Computed values

compound; system; functional; remark; result
reaction Si2H6* → SiH3SiH2* + H* on Si-terminated CoSi2(111) precovered with 2.7 Me-amd per nm²; 1.49 nm² cell, Me-amd: N,N'-dimethylacetamidinate; rev-vdW-DF2; "not checked against measurements; the layer rearranges into a lower form than its reference; the layer rearranges into a higher form than its reference, and a lower one may exist; the layer has a lower arrangement that the search missed"; surface reaction energy ΔE, each adsorbate in its own cell -0.38 eV
amorphous La2Si2O7; reaction La-O + H2S → La-SH + H-O of one molecule with one La-O bond, at one 2.41 Å bond picked for a low transition state, with the attacked La bonded to 7 O, and the leaving O to 1 Si and 2 La at angles of 97° and 121° to the bond; r2SCAN+rVV10; "this method missed its lab check on reaction energies; a learned potential made the glass; other bonds change too; the search is unsure in glasses with a metal; the attacked bond doesn't fully break"; ΔE_rxn (vs. free molecule + empty glass, negative = favourable) -0.76 eV
surface step SiI3N(C(CH3)(NCH(CH3)2))(CH(CH3)2)* → SiI3* + iPr-amd* on Ni/Si-terminated NiSi (010) (cell setting b < a < c); iPr-amd: N,N'-diisopropylacetamidinate; optB88-vdW//rev-vdW-DF2; "not checked against measurements; the surface itself rearranges; a lower, chelated state may have been missed; an adsorbate has partly split"; surface reaction energy ΔE, each adsorbate in its own cell -2.68 eV
borophosphosilicate glass (BPSG) with 3 B and 2 P atoms per 14 Si atoms (Si28B6P4O75 cell); reaction P-O + CH3OH → P-OCH3 + H-O of one molecule with one P-O bond, mean over 3 typical bonds; r2SCAN+rVV10; "this method missed its lab check on reaction energies; the glass is a bond-switching model"; ΔE_rxn (vs. free molecule + empty glass, negative = favourable) -0.05 eV
CH2NCH2* → CH2NCH* + H* on Pt(111); -; RPBE//rev-vdW-DF2; not checked against measurements; surface reaction energy ΔE, each adsorbate in its own cell -0.09 eV
reaction Ir(MeCp)* + H* → Ir* + MeCpH* on Ir(100); MeCpH: 1-methylcyclopentadiene; optB88-vdW//rev-vdW-DF2; this method puts whole depositions too far uphill; surface reaction energy ΔE, each adsorbate in its own cell 0.64 eV
elementary step *H2O → *OH + *H on Rh(111) in the presence of 1.9 adsorbed MeCp per nm²; 1.57 nm² cell; RPBE//rev-vdW-DF2; not checked against measurements; surface reaction energy ΔE, each adsorbate in its own cell 0.35 eV
reaction Cu(dmap)* → Cu(CH3N(CH3)CH2C(CH3)O)* + H* on Al/Cu-terminated η2-CuAl(001) (axes b < c < a); dmap: 1-dimethylamino-2-propoxide; optB88-vdW//rev-vdW-DF2; this method puts whole depositions too far uphill; surface reaction energy ΔE, each adsorbate in its own cell 0.33 eV
Rh(CO)2* ⟶ Rh(CO)* + CO* on Al/Rh-terminated RhAl(110) with an Al(CH3) areal density of 5.9 per nm²; 1.01 nm² cell; rev-vdW-DF2; "this method puts whole depositions too far uphill; the layer rearranges into a higher form than its reference, and a lower one may exist"; surface reaction energy ΔE, each adsorbate in its own cell -0.69 eV
a-Zn2SiO4; reaction Si-O + HCl → Si-Cl + H-O of one molecule with one Si-O bond, at one 1.66 Å bond picked for a low transition state and for a low product, with the attacked Si bonded to 4 O, and the leaving O to 1 Si and 2 Zn at angles of 125° and 130° to the bond; r2SCAN on r2SCAN+rVV10 geometries; "the same calculation in r2SCAN+rVV10 missed its lab check on reaction energies; a learned potential made the glass; other bonds change too; the search is unsure in glasses with a metal; the molecule splits at another bond first"; ΔE_rxn (vs. free molecule + empty glass, negative = favourable) -0.09 eV
a-TiO2; reaction Ti-O + CH3OH → Ti-OCH3 + H-O of one molecule with one Ti-O bond, at one 1.96 Å bond picked as typical, with the attacked Ti bonded to 6 O, and the leaving O to 3 Ti at angles of 99° and 102° to the bond; r2SCAN on r2SCAN+rVV10 geometries; "the same calculation in r2SCAN+rVV10 missed its lab check on reaction energies; a learned potential made the glass; other bonds change too; the search is unsure in glasses with a metal; the attacked bond doesn't fully break"; ΔE_rxn (vs. free molecule + empty glass, negative = favourable) 3.06 eV
dissociation of adsorbed Al(CH3CH(CH2)CH3)2I into adsorbed Al(CH3CH(CH2)CH3)2 and adsorbed I on Al-terminated D0₂₃-ZrAl3(110); -; r2SCAN+rVV10//rev-vdW-DF2; this method puts whole depositions too far uphill; surface reaction energy ΔE, each adsorbate in its own cell -0.35 eV
loss of one N atom from adsorbed CH3N to the Al/Ru-terminated RuAl(110) surface, leaving CH3* and N*; -; optB88-vdW//rev-vdW-DF2; not checked against measurements; surface reaction energy ΔE, each adsorbate in its own cell 0.15 eV
the reaction SiH4* → SiH3* + H* on Si-terminated Mo3Si(110) precovered with 7.4 Br per nm²; 1.35 nm² cell; r2SCAN+rVV10//rev-vdW-DF2; "not checked against measurements; the layer rearranges into a higher form than its reference, and a lower one may exist; an adsorbed state may be short-lived"; surface reaction energy ΔE, each adsorbate in its own cell 0.25 eV
CH3OH* → CH3* + OH* on CH2CHCH2/Mo(110) (CH2CHCH2 precoverage = 2.7 nm⁻²); 1.12 nm² cell; optB88-vdW//rev-vdW-DF2; not checked against measurements; surface reaction energy ΔE, each adsorbate in its own cell -1.70 eV
reduced-density amorphous SiO2; reaction Si-O + H2 → Si-H + H-O of one molecule with one Si-O bond, mean over 3 typical bonds; r2SCAN+rVV10; "this method missed its lab check on reaction energies; the glass is a bond-switching model; at some sites the attacked bond doesn't fully break"; ΔE_rxn (vs. free molecule + empty glass, negative = favourable) 1.69 eV
amorphous GeSe; reaction Ge-Se + H2O → Ge-OH + H-Se of one molecule with one Ge-Se bond, at one 2.52 Å bond picked for a low transition state, with the attacked Ge bonded to 3 Se, and the leaving Se to 2 Ge at an angle of 89° to the bond; rev-vdW-DF2 on r2SCAN+rVV10 geometries; "the same calculation in r2SCAN+rVV10 missed its lab check on reaction energies; a learned potential made the glass; the attacked bond doesn't fully break"; ΔE_rxn (vs. free molecule + empty glass, negative = favourable) 0.27 eV
fluorinated (-111) surface of monoclinic HfO2 with 18.3 F atoms per nm²; ligand transfer F* + SiBr4 → Br* + SiFBr3, which hands Br to a top Hf atom (originally bonded to 5 F and 3 O), 1.31 nm² cell; ωB97M-V//r2SCAN+rVV10; "not checked against measurements; the product has a lower form; the starting site has a lower form; the surface is metastable, as it has a lower form"; "ΔE_rxn (separated reactants → separated products) 1.04 eV; E_des(product) 1.05 eV"
(001)-(2×1) surface of Ge, clean away from the reaction site; "reaction Ga(CH3)2* → GaCH3* + CH3* (decomposition of an adsorbed fragment; the group's CH3 moves to a surface Ge atom that is three or more bonds from its site, and its Ga atom bonds to a surface Ge atom that is two bonds from its site) at the two atoms of one dimer (Ge-Ga(CH3)2 and Ge-CH3), 2.56 nm² cell"; HSE06-D3(BJ)//r2SCAN+rVV10; not checked against measurements; "reaction energy -0.18 eV; ΔE_rxn, product at the best site found -0.70 eV"
dissociation of SiH2Br2* into SiHBr2* and H* on the Si-terminated HfSi(210) surface (lattice parameters b < c < a); -; rev-vdW-DF2; not checked against measurements; surface reaction energy ΔE, each adsorbate in its own cell -0.15 eV
reaction Si2H6* → 2 SiH3* on Ni-terminated δ-Ni2Si(100) (axes b < a < c) precovered with 2.9 PF3 per nm²; 1.05 nm² cell; r2SCAN+rVV10//rev-vdW-DF2; "not checked against measurements; the layer rearranges into a higher form than its reference, and a lower one may exist; it may split as it lands"; surface reaction energy ΔE, each adsorbate in its own cell -0.72 eV
reaction tmm* → CH2C(CH)CH2* + H* on Al-terminated NiAl(100); tmm: trimethylenemethane; optB88-vdW//rev-vdW-DF2; not checked against measurements; surface reaction energy ΔE, each adsorbate in its own cell -0.20 eV
the reaction PF3* → PF2* + F* on Mo/Si-terminated tetragonal MoSi2(110); -; rev-vdW-DF2; not checked against measurements; surface reaction energy ΔE, each adsorbate in its own cell 0.25 eV
fluorinated alpha-phase Al2O3(0001) carrying 5.1 on-top F and 5.1 bridging F per nm²; etch step *AlF + *O + HF(g) → *AlF-F + *O-H (HF splitting its H-F bond), at a site with one Al that starts bonded to O at 1.78, O at 1.80, O at 1.88, O at 1.92, O at 1.97 and F at 1.89 Å, 1.37 nm² cell; HSE06-D3(BJ)//r2SCAN+rVV10; "not checked against measurements; an adsorbed atom ends beneath the surface; other bonds change too"; reaction energy ΔE at the best site identified (product minus isolated reactants) 0.93 eV
decomposition of Al(CH3)3* to Al(CH3)2* + CH3* on θ-phase CuAl2(001) with Al termination and a dmap precoverage of 2.2/nm²; 1.83 nm² cell, dmap: 1-dimethylamino-2-propoxide; rev-vdW-DF2; "this method puts whole depositions too far uphill; the surface itself rearranges"; surface reaction energy ΔE, each adsorbate in its own cell 0.26 eV
amorphous Si3N4 with 4.3 × 10¹⁴ F/cm² and 4.3 × 10¹⁴ NH/cm²; "etch step (*N)SiF3 + HF(g) + H2O(g) → *NH + H2O(g) + SiF4(g) (HF breaking the last Si-N back bond, with H2O as the proton's relay; once the site has reacted with 2 HF), at the Si that starts bonded to F at 1.57, F at 1.57, F at 1.58 and N at 1.68 Å, whose 1.68 Å bond breaks, 1.16 nm² cell"; HSE06-D3(BJ)//r2SCAN+rVV10; "not checked against measurements; its edge-sharing tetrahedra may be unusually reactive; one patch of a glass that a learned potential made; one site of one small amorphous model; the reference surface relaxed to a lower form; the surface is metastable, as it has a lower form"; "ΔE (separated reactants → separated products) -0.26 eV; energy of the adsorbed products relative to the separated reactants -1.50 eV; total desorption energy of the two gaseous products 1.24 eV"
the reaction Hf(NH3)(Cp)* → Hf(NH2)(Cp)* + H* on Hf/N-terminated HfN(100); -; r2SCAN+rVV10//rev-vdW-DF2; this method puts whole depositions too far uphill; surface reaction energy ΔE, each adsorbate in its own cell -2.27 eV
SiIOCH3* dissociation to CH3O* and SiI* on the Si termination of ZrSi2(021) (c < a < b setting); -; r2SCAN+rVV10//rev-vdW-DF2; not checked against measurements; surface reaction energy ΔE, each adsorbate in its own cell -0.80 eV
Si(111) covered by 1 ML H (one per top Si atom); "etch step (*Si)2SiI2 + I(g) → (*Si)SiI3 + *Si• (I• breaking the Si-Si back bond; once the site has reacted with 1 HI), 1.15 nm² cell"; HSE06-D3(BJ)//r2SCAN+rVV10 with a ωB97M-V cluster correction; "not checked against measurements; the path was followed in a higher electronic state; without the halogen atom's spin-orbit coupling"; reaction energy with the separated reactants as the zero of energy -0.24 eV
reaction Ti(CH3CH(CH2)O)(CH3CH(CH3)O)* → Ti(CH3CH(CH3)O)* + CH3CH(CH2)O* on Si/Ti-terminated Ti5Si3(0001); -; r2SCAN+rVV10//rev-vdW-DF2; "this method puts whole depositions too far uphill; run without spin, with rev-vdW-DF2's change with spin added; the program warned about an electronic state"; surface reaction energy ΔE, each adsorbate in its own cell 0.50 eV
a-Al3O3N; reaction Al-N + H2 → Al-H + H-N of one molecule with one Al-N bond, at one 2.04 Å bond picked for a low transition state, with the attacked Al bonded to 1 O and 3 N, and the leaving N to 4 Al at angles of 107°, 110° and 112° to the bond; PBE0-D3(BJ) on r2SCAN+rVV10 geometries; "the same calculation in r2SCAN+rVV10 missed its lab check on reaction energies; a learned potential made the glass; the search is unsure in glasses with a metal"; ΔE_rxn (vs. free molecule + empty glass, negative = favourable) 0.09 eV
CH2OH* → CHOH* + H* on the Si/Ti-terminated C54-TiSi2(131) surface (lattice parameters a < b < c); -; optB88-vdW//rev-vdW-DF2; not checked against measurements; surface reaction energy ΔE, each adsorbate in its own cell 0.31 eV